When Mg4Pt2InGe (P-6m2) is calculated with r2SCAN, the width of the energy range where the principal components of Re ε differ in sign is 0.27 eV and the average imaginary part of the interband relative permittivity (800–2500 nm) is 21.

We ran r2SCAN on Au4In3Ge (Pmm2) and found that its width of the energy range where the principal components of Re ε differ in sign is 0.00 eV and its average imaginary part of the interband relative permittivity (800–2500 nm) is 73.

When Mo2C (P-3m1) is calculated with r2SCAN, the color coordinate L* is 80, the CIELAB red-green coordinate a* is 3, the CIE b* is 5 and the CIELAB chroma C* is 6.

When Sr2Pd3AlSi4 (P-4m2) is calculated with r2SCAN, the absorption cross section per unit volume of a small sphere in water from 400 to 700 nm is 26 μm²/μm³ and the absorption cross section per unit volume of a small sphere in water from 700 to 1350 nm is 5.8 μm²/μm³.